{"compound": "low-density amorphous InGaZnO₄ (5.53 g/cm³)", "system": "O atom (bonded to 1 In, 1 Ga and 1 Zn; 2.82 Å from the defect) at an O vacancy holding two H (charge 0; as two H on metals; the missing O was bonded to 1 In, 1 Ga and 1 Zn; nearest metals Zn at 2.6 Å, In at 2.6 Å, Ga at 2.7 Å, Zn at 2.9 Å and Zn at 3.2 Å)", "method": "HSE06 on r2SCAN geometries", "remark": "such values missed their lab check; a learned potential made the glass", "quadrupole coupling C_Q of ¹⁷O [MHz]": 5.04}
{"compound": "molybdenum disilicide", "space_group": "I4/mmm", "system": "randomly distributed N interstitials, c = 5.8/100 per lattice site", "method": "DFT (PBEsol)", "density of states at the Fermi level [states/(eV atom)]": 0.11}
{"compound": "an O vacancy near the interface of amorphous HfO2 on amorphous SiO2", "system": "5.5 Å into the amorphous HfO2 from interface 1, total charge +1, reaction: H in the O vacancy → the vacancy + H on a nearby anion", "method": "HISS", "remark": "one path at one site in one model; the products have a lower arrangement; not checked against measurements", "reverse barrier [eV]": 0.20, "reaction energy (final less initial state) [eV]": 2.87}
{"compound": "gaseous GeH2Me2", "system": "name: dimethylgermane", "method": "binary-encounter-Bethe (BEB) theory on Hartree-Fock orbitals with an ωB97M-V threshold", "remark": "not checked against measurements", "peak total electron-impact ionization cross section [Å²]": 10.1, "electron energy at the peak of the ionization cross section [eV]": 68}
{"compound": "bare Rh(111)", "system": "C atom (bonded to F, and to 3 Rh of the surface) of intact adsorbed CF, coverage 1.01 per nm²", "method": "RPBE ΔSCF on r2SCAN+rVV10 geometries", "remark": "not checked against measurements", "core-level C 1s binding-energy shift (relative to C bonded to 4 H in gaseous CH4, after adding the adsorbate-free surface's work function) [eV]": -0.44}
{"compound": "the gas-phase dissociation WF5(NH2) → WF4(NH2) + F", "method": "r2SCAN-D4//ωB97X-D3(BJ)", "remark": "not checked against measurements", "bond dissociation energy at 0 K [eV]": 4.74}
{"compound": "amorphous GaZnO_x (Ga/Zn = 1/1)", "system": "O atom (bonded to 1 Ga and 3 Zn at 1.83 to 2.20 Å), no defects, quench #2", "method": "LAK on r2SCAN geometries", "remark": "such values missed their lab check; a learned potential made the glass", "quadrupole coupling C_Q of ¹⁷O [MHz]": -1.30}
{"compound": "one Pb atom on free-standing monolayer 1H-WS2 with a vacancy of one W and all its six S neighbours", "system": "where it lands, in a periodic sheet of 74 atoms", "method": "r2SCAN+rVV10", "highest filled level relative to the vacuum (on the atom's side) [eV]": -5.78, "lowest empty level relative to the vacuum (on the atom's side) [eV]": -5.24}
{"compound": "Fe", "space_group": "Im-3m", "system": "cleavage through a sheet of Ni on Fe sites in the (110) plane, 4.55 Ni per nm² or 1 per 4 primitive cells of the plane, neutral cell, cut between atomic planes 1.97 Å apart", "method": "DFT (PBEsol)", "rigid separation energy (at a rigid opening of 2.2 Å) [J/m²]": 5.015, "rigid separation energy (rigidly separated, far apart) [J/m²]": 5.492}
{"compound": "methylated amorphous SiO2 (a model of SiOCH), with 2.8 Si-CH3 and 1.4 OH per nm²", "system": "tricarbonyl(2,3-dimethylbutadiene)ruthenium adsorbed, 1.45 nm² cell", "method": "transition-state theory on optB88-vdW//r2SCAN+rVV10", "remark": "not checked against measurements; one patch of a glass that a learned potential made; the slab may have a lower form", "log10 of the rate constant of molecular desorption in s⁻¹ (150 °C)": 9.3, "log10 of the rate constant of molecular desorption in s⁻¹ (250 °C)": 11.1, "log10 of the rate constant of molecular desorption in s⁻¹ (350 °C)": 12.3, "log10 of the rate constant of molecular desorption in s⁻¹ (450 °C)": 13.1}
{"compound": "unsupported 8-cation-layer (011) slab cleaved from ferroelectric o-ZrO₂ (Pca21)", "system": "polarized along c, with F⁻ adsorbates on the positive surface and fluorine substituted for oxygen on the negative, each at a coverage of 2 per 38 Å²", "method": "r2SCAN on r2SCAN+rVV10 geometries", "remark": "not checked against measurements; includes the effect of the field from its faces' net charge; it may have no barrier to the lower form; only metastable", "excess energy per surface area (mean of both faces, relative to the crystal and free HF and H2O at 0 K) [J/m²]": 0.578, "energy relative to the bulk monoclinic (P21/c) phase and free HF and H2O at 0 K [meV per cation]": 220.5}
{"compound": "amorphous SiOCN with 11% H (modelled as Si40O40N18C10H14)", "system": "reaction Si-C + H2 → Si-H + H-C of one molecule with one Si-C bond, at one 1.98 Å bond picked for a low product, with the attacked Si bonded to 3 O and 1 C, and the leaving C to 2 H and 2 Si at angles of 101°, 102° and 140° to the bond, before the molecule comes", "method": "r2SCAN+rVV10", "remark": "the glass is a bond-switching model", "Bader charge of the attacked Si [e]": 3.09, "Bader charge of the leaving C [e]": -1.33}
{"compound": "beta-Si3N4", "space_group": "P63/m", "system": "Rh on Si's site, charge +1, atom: N with 2 Si at 1.75 to 1.76 Å and 1 Rh at 1.82 Å, 1.8 Å from the defect", "method": "r2SCAN ΔSCF", "remark": "such values missed their lab check", "initial-state part of the N 1s shift (relative to the same site in the perfect crystal) [eV]": 2.31}
{"compound": "hydroxylated wz-ZnO(0001) (5.6 μ-OH nm⁻²)", "system": "surface O atom (bonded to H and Zn, and to In of the adsorbate; donating an H bond to O; 0.6 Å above the adsorbate-free surface's top heavy atom) beside the adsorbed product of the step O-InMe2* + H2O → O-InMe(OH)* + CH4 (earlier: InMe3 binds at O-H and loses Me as CH4), adsorbed at a surface density of 0.92 × 10¹⁴ per cm²", "method": "r2SCAN+rVV10", "remark": "the slab has an unscreened polarization field; the product may have lower forms", "bond length O-H [Å]": 0.97, "bond length O-Zn [Å]": 1.99, "bond length O-In (to the adsorbate) [Å]": 2.15, "hydrogen-bond length from H to its acceptor (donated to O) [Å]": 2.19}
{"compound": "oxygen vacancy (V_O) close to the interface between amorphous HfO₂ and amorphous In₃GaZn₂O₈", "system": "5.5 Å from interface 1 in a-HfO₂, coordinated by 4 Hf", "method": "hybrid DFT (HSE06)", "remark": "one site in one model; shallow levels aren't counted; a nearby site is lower; a lower state of another sort isn't counted; a lower structure may be missing", "stable charge across the gap of amorphous In3GaZn2O8 [e]": 2}
{"compound": "amorphous In-Ga-Zn oxide (In:Ga:Zn = 2:1:2)", "system": "Zn atom (bonded to 4 O at 1.91 to 2.02 Å), defect-free, quenched sample 3", "method": "LAK on r2SCAN geometries", "remark": "such values missed their lab check; a learned potential made the glass", "quadrupole coupling C_Q of ⁶⁷Zn [MHz]": 20.2}